crystal, case, functional, remark, surface stress along the cell's 3.01 Å edge (positive if tensile) [N/m], surface stress perpendicular to the cell's 3.01 Å edge (positive if tensile) [N/m], magnitude of the shear surface stress along the cell's 3.01 Å edge [N/m]
freestanding ZnO thin film with (100) surfaces and 6 cation layers derived from the Fm-3m rocksalt structure, bare, r2SCAN+rVV10, not checked against measurements, 4.21, 4.18, 0.00